Computed values

Q: What does RPBE give for Zn impurity at the Σ9 (114)[1-10] symmetric tilt grain boundary in face-centered cubic Ir (areal solute density 1/1.25 nm⁻²) (remark: the same calculation in r2SCAN missed its lab check)?
A: The segregation energy from a substitutional site in bulk Ir (negative if bound) (most stable site) is -0.47 eV.

Q: What does r2SCAN meta-GGA give for interfacial Ge in the Ir(111)/Ti-TiN(111) coincidence interface (Ti-terminated TiN) (substitutional solute on the Ir sublattice at 1.2 Å from the interfacial plane, 1.02 nm² per solute, 16:13 supercell matching, rotation 13.9°, in-plane strain in TiN of 0.8% and 0.8%) (remark: not checked against measurements; an idealized interface, with no sites tried inside the TiN)?
A: The segregation energy from a substitutional site in bulk Ir (negative if bound) is -0.09 eV.

Q: What does r2SCAN meta-GGA give for Ni segregant at the O-terminated Ir(111)/SiO2(0001) coincidence interface (SiO2 as α-quartz) (most open Ir site, solute density 1/0.83 nm⁻², coincidence cell 13:4, twist 13.9°, ε(SiO2) = -0.4%, -0.4%) (remark: not checked against measurements; an idealized interface, with no sites tried inside the SiO2; the partner has distorted; may depend strongly on the coverage)?
A: The segregation energy from a substitutional site in bulk Ir (negative if bound) is -0.62 eV.